Computed values

The (001) surface of MnCO3 (space group P2/c) (11.6 Å film) was studied in vdW-DF-C09 (remark: not the ground state; doubtful: it includes the strain energy of another functional's geometry), where its surface energy per unit area equals 0.76 J m-2.
Within GAM, the TiTa<sub>4</sub>C<sub>5</sub>(001) surface (space group Immm) (7.8 Å thick film) (remark: doubtful: it includes the strain energy of another functional's geometry) is found to have a surface energy per unit area of 3.07 J m-2.
The (010) surface of MnFe2Ni3 (space group Amm2) (3.4 Å film) was studied in HSE06 (remark: doubtful: it includes the strain energy of another functional's geometry), where its surface energy per unit area equals 1.59 J m-2.
Within optB86b-vdW, the cubic zirconium nitride(001) surface (9.1 Å thick film) (remark: doubtful: it includes the strain energy of another functional's geometry) is found to have a surface energy per unit area of 1.85 J m-2.
The (010) surface of CdZnO2 (space group Cmc21) (12.6 Å film) was studied in r2SCAN, where its surface energy per unit area equals 1.25 J m-2.
Within PBEsol, the (110) surface of LaHfRh2 (space group P4/mmm) (6.9 Å film) is found to have a surface energy per unit area of 1.29 J m-2.
Within r2SCAN, the (001) surface of ScIrO4 (space group P21/c) (10.6 Å film) is found to have a surface energy per unit area of 1.37 J m-2.
the thallium(III) fluoride(010) surface (space group Pnma) (10.6 Å thick film) was studied in vdW-DF-cx (remark: doubtful: it includes the strain energy of another functional's geometry), where its surface energy per unit area equals 0.43 J m-2.
the AgCa<sub>2</sub>(110) surface (space group Pnma) (3.5 Å thick film) was studied in r2SCAN+SOC (remark: doubtful: it includes the strain energy of another functional's geometry), where its surface energy per unit area equals 0.60 J m-2.
Within HSE06, the Ag<sub>3</sub>AuY<sub>2</sub>(110) surface (space group P4mm) (10.4 Å thick film) (remark: doubtful: it includes the strain energy of another functional's geometry) is found to have a surface energy per unit area of 1.02 J m-2.
Within HISS, the Ca<sub>2</sub>BN<sub>2</sub>F(001) surface (space group Pnma) (14.9 Å thick film) (remark: doubtful: it includes the strain energy of another functional's geometry) is found to have a surface energy per unit area of 0.86 J m-2.
Within r2SCAN, the (10-11) surface of Ti7Cr6 (space group R-3m) (12.3 Å film) is found to have a surface energy per unit area of 2.55 J m-2.
Within r2SCAN, the GaIn<sub>2</sub>Mg<sub>6</sub>(10-10) surface (space group P-62m) (6.9 Å thick film) is found to have a surface energy per unit area of 0.67 J m-2.
the BiAgSr(11-20) surface (space group R-3m) (5.0 Å thick film) was studied in HSE06 (remark: doubtful: it includes the strain energy of another functional's geometry), where its surface energy per unit area equals 0.54 J m-2.
Within LDA (VWN), the (100) surface of TaRuCo2 (space group I4/mmm) (9.2 Å film) (remark: doubtful: it includes the strain energy of another functional's geometry) is found to have a surface energy per unit area of 3.42 J m-2.
the rubidium hexabromotellurate(101) surface (space group I4/m) (18.6 Å thick film) was studied in LDA (remark: doubtful: it includes the strain energy of another functional's geometry), where its surface energy per unit area equals 0.08 J m-2.